{"compound": "Pd2CuGa", "space_group": "P4/mmm", "method": "PET-OMat-S (machine-learned potential)", "incompressibility [GPa]": 148}
{"compound": "NbIr₂Co", "space_group": "P4/mmm", "method": "HSE06", "mean density of states in a window of roughly ±0.2 eV centred on EF [states/eV per atom]": 0.283, "Fermi-surface average of vF [10⁵ m/s]": 6.425}
{"compound": "Hf₈Ta", "space_group": "I4/mmm", "method": "r²SCAN", "theoretical density [g/cm3]": 13.61, "average nearest-neighbor distance ⟨dNN⟩ [Å]": 3.107, "a-axis length [Å]": 9.413, "unit-cell edge length c [Å]": 4.431, "average distance from the Hf site to its 14 nearest neighbors [Å]": 3.320}
{"compound": "La₄SnAsTe₂", "space_group": "P2/m", "system": "fixed La₄GeAsTe₂ cell", "method": "HSE06", "calculated energy gap [eV]": 0.00}